DFT-r2SCAN predicts that an O atom (neighbours Zn at 2.03 Å (which has 5 O), In at 2.04 Å (4 O), In at 2.13 Å (5 O); 2.52 Å from the defect) at an O vacancy (charge +2; the missing O was bonded to 3 In; nearest metals In at 2.2 Å, In at 2.3 Å, In at 2.6 Å, Ga at 3.3 Å and Zn at 3.7 Å) in amorphous InGaZnO4 of low density (4.75 g/cm³) (remark: such values missed their lab check; a learned potential made the glass; includes a lasting rearrangement of the glass) has a ¹⁷O quadrupole coupling C_Q (eQV_zz/h) of 6.51 MHz and a quadrupolar asymmetry of 0.39.